When tetragonal P42/nmc ZrO₂ with Sb substituting 6.25% of the cation sites and charge-compensating vacancies on 1.56% of the O sites (no applied stress, one SQS realization with cell contents Zr₃₀Sb₂O₆₃) is calculated with DFT-LDA (remark: the same calculation in r2SCAN+rVV10 missed its lab check), the one third of the trace of the static dielectric tensor at fixed strain is 39.5, the minimum principal value of the static relative permittivity tensor at fixed strain is 24.4, the ε2^S (static, ε1^S ≤ ε2^S ≤ ε3^S, principal values) is 43.8 and the highest principal static k value at fixed strain is 50.3.